Computed values

Q: What does r2SCAN meta-GGA give for Nb$_{4}$GaC$_{2}$ (Cmcm)?
A: The plasma frequency is 3.20 eV, the root-mean-square Fermi velocity is 3.61 ×10⁵ m/s, the ρ$_{0λ}$ product is 19.2 ×10⁻¹⁶ Ω m², the minimum plasma energy ħω_p is 2.48 eV, the maximum plasma frequency is 3.79 eV and the ρ$_{0λ}$ along the best axis is 13.8 ×10⁻¹⁶ Ω m².

Task: estimate the r2SCAN meta-GGA result for Sc2AlSi (Amm2).
Answer: plasma frequency 3.36 eV, root-mean-square Fermi velocity 3.81 ×10⁵ m/s, ρ$_{0λ}$ product 17.2 ×10⁻¹⁶ Ω m², minimum plasma energy ħω_p 1.84 eV, maximum plasma frequency 4.62 eV and ρ$_{0λ}$ along the best axis 9.13 ×10⁻¹⁶ Ω m²

Q: What does r2SCAN+rVV10 give for La3BiTe6 (Cmc21)?
A: The 5s orbital population per Te atom (occupied states) is 1.7, the centroid of the occupied Te 5s PDOS (E$_{VBM}$ = 0) is -10.28 eV, the 5p orbital population per Te atom (occupied states) is 4.5 and the centroid of the occupied Te 5p PDOS (E$_{VBM}$ = 0) is -1.88 eV.

Q: What does r2SCAN+rVV10 shifted to the HSE06 gap give for C6H4BrHgNO2 (C2/c)?
A: The long-wavelength limit of the optical refractive index n$_{∞}$ is 1.88, the high-frequency dielectric constant is 3.53, the refractive index n (λ = 589 nm) is 1.93, the zero-frequency electronic birefringence Δn(0) is 0.159, the 589 nm birefringence is 0.173 and the Abbe's number is 23.

Q: What does r2SCAN meta-GGA give for NbNi$_{9}$Sb$_{2}$ (P4/mmm)?
A: The EFG V$_{zz}$ (Nb) is 2.65 ×10²¹ V/m², the EFG asymmetry parameter η at the Nb site is 0.00, the absolute value of the nuclear quadrupole coupling constant of niobium is 20.5 MHz, the frequency of the uppermost Nb NQR line is 3.42 MHz, the EFG V$_{zz}$ (Sb) is 2.54 ×10²¹ V/m² and the EFG asymmetry parameter η at the Sb site is 0.00.

Task: estimate the r2SCAN meta-GGA result for Ti$_{3}$TaZn$_{2}$ (Pmmm).
Answer: stiffness coefficient c$_{11}$ 190 GPa, stiffness coefficient c$_{12}$ 106 GPa, stiffness coefficient c$_{13}$ 78.9 GPa, stiffness coefficient c$_{22}$ 156 GPa, stiffness coefficient c$_{23}$ 123 GPa and stiffness coefficient c$_{33}$ 160 GPa

Q: What does r2SCAN meta-GGA give for B2 TbTl?
A: The d$_{NN}$(Tb–Tl) is 3.27 Å.

Task: estimate the r2SCAN meta-GGA result for Ti$_{4}$ZnC$_{3}$ (P6$_{3}$/mmc).
Answer: K$_{0}$ 171 GPa

Task: estimate the r2SCAN+rVV10 result for CsGe2Cl5 (I4/mcm).
Answer: absolute value of the nuclear quadrupole coupling constant of germanium 71.6 MHz and frequency of the uppermost Ge NQR line 11.6 MHz

Q: What does r2SCAN meta-GGA give for YbRh$_{6}$P$_{4}$ (P$\bar{6}$)?
A: The bulk modulus of elasticity is 180 GPa.

Task: estimate the r2SCAN meta-GGA result for Mg2Pd4GaSn (R-3m).
Answer: formation energy from the elements -0.7 eV/atom

Q: What does r2SCAN meta-GGA give for Zr2ZnAs (Amm2)?
A: The resistivity–mean free path product along the worst axis is 21.5 ×10⁻¹⁶ Ω m².

Q: What does r2SCAN+rVV10 give for C$_{16}$H$_{17}$ClN$_{2}$O$_{4}$ (P$\bar{1}$)?
A: The mean atoms-in-molecules (AIM) charge on C is 0.34 e, the mean atoms-in-molecules (AIM) charge on H is 0.06 e, the mean atoms-in-molecules (AIM) charge on O is -1.19 e, the mean atoms-in-molecules (AIM) charge on N is -0.76 e and the mean atoms-in-molecules (AIM) charge on Cl is -0.25 e.

Task: estimate the r2SCAN meta-GGA result for Sr$_{6}$RuIr$_{2}$O$_{12}$ (C2/m).
Answer: spin polarisation of the current -96 %

Task: estimate the r2SCAN+U result for YbCu$_{3}$Fe$_{4}$O$_{12}$ (Im$\bar{3}$).
Answer: mean atoms-in-molecules (AIM) charge on Yb 2.15 e, mean atoms-in-molecules (AIM) charge on Cu 1.27 e, mean atoms-in-molecules (AIM) charge on Fe 1.93 e and mean atoms-in-molecules (AIM) charge on O -1.14 e

Q: What does r2SCAN meta-GGA give for MoRu (C2/m)?
A: The absolute value of the nuclear quadrupole coupling constant of ruthenium is 24.4 MHz and the frequency of the uppermost Ru NQR line is 6.57 MHz.